| formula | space group | system | method | remark | overall reaction energy per atom removed [eV] |
|---|---|---|---|---|---|
| (111)-oriented β-PbF2 surface | - | reaction Pb* + 2 F* + 2 Ga(NMe2)3(g) → Pb vacancy + Pb(NMe2)2(g) + 2 GaF(NMe2)2(g) at a top Pb atom (originally bonded to 7 F), 1.35 nm² cell | RPBE//r2SCAN+rVV10 | r2SCAN+rVV10 missed its lab check on which materials etch; may include a rearrangement of the surface; the vacancy's form may be peculiar to r2SCAN+rVV10 | 3.09 |
| bulk solid phase of InF3 | R-3c | etch reaction InF3(s) + CH3CN(g) → InF3(CH3CN)(g) | RPBE//r2SCAN+rVV10 | only r2SCAN+rVV10 has a lab check's verdict | 1.11 |
| bulk MgO | Fm-3m | etch reaction MgO(s) + 2 CH3SH(g) → Mg(SCH3)2(g) + H2O(g) | rev-vdW-DF2//r2SCAN+rVV10 | only r2SCAN+rVV10 has a lab check's verdict | 3.00 |
| fluorinated (-111) surface of monoclinic HfO2 with 18.3 F atoms per nm² | - | reaction Hf* + 4 F* + PEt3(g) → Hf vacancy + HfF4(PEt3)(g) at a top Hf atom (originally bonded to 6 F; already out on the surface, 6.3 Å from its lattice site), in a rebuilt form of the surface, 1.31 nm² cell | RPBE//r2SCAN+rVV10 | not checked against measurements; the surface has many rebuilt forms, and lower ones may exist; the surface is metastable, as it has a lower form | 0.34 |
| ZrF4 (amorphous) | - | reaction Zr* + 4 F* + 2 Zn(C2H5)2(g) → Zr vacancy + ZrF2(C2H5)2(g) + 2 ZnF(C2H5)(g) at a top Zr atom (originally bonded to 6 F), 1.39 nm² cell | rev-vdW-DF2//r2SCAN+rVV10 | r2SCAN+rVV10 missed its lab check on which materials etch; one site of one small amorphous model | 4.76 |
| HfF4 (amorphous) | - | reaction Hf* + 4 F* + 4 Si(CH3)3(OCH3)(g) → Hf vacancy + Hf(OCH3)4(g) + 4 SiF(CH3)3(g) at a top Hf atom (originally bonded to 6 F), 1.39 nm² cell | HSE06-D3(BJ)//r2SCAN+rVV10 | r2SCAN+rVV10 missed its lab check on which materials etch; one site of one small amorphous model | 2.39 |
| bulk solid phase of CaO | Fm-3m | etch reaction CaO(s) + 2 HCl(g) + CO(g) → CaCl2(CO)(g) + H2O(g) | RPBE//r2SCAN+rVV10 | only r2SCAN+rVV10 has a lab check's verdict | -0.20 |
| bulk solid phase of LaCl3 | P63/m | etch reaction LaCl3(s) + HBr(g) → LaCl2Br(g) + HCl(g) | r2SCAN+rVV10 | - | 3.43 |
| bulk solid phase of SnF4 | I4/mmm | etch reaction SnF4(s) + 2 Hdmae(g) → SnF2(dmae)2(g) + 2 HF(g) (dmae = 2-dimethylaminoethoxide) | HSE06-D3(BJ)//r2SCAN+rVV10 | only r2SCAN+rVV10 has a lab check's verdict | 0.60 |
| β-ZrF4(100) with one added ZrF4 unit | - | reaction Zr* + 4 F* + 2 H2(g) → ZrH2F2(g) + 2 HF(g) at the added Zr atom (originally bonded to 6 F), 1.54 nm² cell | RPBE//r2SCAN+rVV10 | r2SCAN+rVV10 missed its lab check on which materials etch | 4.14 |
| GaF3 (amorphous) | - | reaction Ga* + 3 F* + 3 HCOOH(g) → Ga vacancy + Ga(HCOO)3(g) + 3 HF(g) at a top Ga atom (originally bonded to 5 F), 1.39 nm² cell | rev-vdW-DF2//r2SCAN+rVV10 | r2SCAN+rVV10 missed its lab check on which materials etch; one site of one small amorphous model | 1.93 |
| α-AlF3(01-12) at its sixfold site | - | reaction Al* + 3 F* + NMe3(g) → Al vacancy + AlF3(NMe3)(g) at a top Al atom (originally bonded to 6 F), 1.92 nm² cell | HSE06-D3(BJ)//r2SCAN+rVV10 | not checked against measurements | 3.30 |
| bulk solid phase of TiO2 | I41/amd | etch reaction TiO2(s) + 4 Htfac(g) → Ti(tfac)4(g) + 2 H2O(g) (tfac = trifluoroacetylacetonate) | HSE06-D3(BJ)//r2SCAN+rVV10 | only r2SCAN+rVV10 has a lab check's verdict | 0.93 |
| (111) surface of CdF2 | - | reaction Cd* + 2 F* + CO(g) → Cd vacancy + CdF2(CO)(g) at a top Cd atom (originally bonded to 7 F), 1.50 nm² cell | RPBE//r2SCAN+rVV10 | not checked against measurements | 2.34 |
| F-terminated α-Al2O3(0001) (15.3 F/nm²) | - | reaction Al* + 3 F* + 2 CH3COOH(g) → Al vacancy + AlF(CH3COO)2(g) + 2 HF(g) at a top Al atom (originally bonded to 3 O and 3 F), 1.37 nm² cell | HSE06-D3(BJ)//r2SCAN+rVV10 | r2SCAN+rVV10 missed its lab check on which materials etch | 4.16 |
| bulk solid phase of YF3 | Pnma | etch reaction YF3(s) + 3 HBr(g) → YBr3(g) + 3 HF(g) | HSE06-D3(BJ)//r2SCAN+rVV10 | only r2SCAN+rVV10 has a lab check's verdict | 4.26 |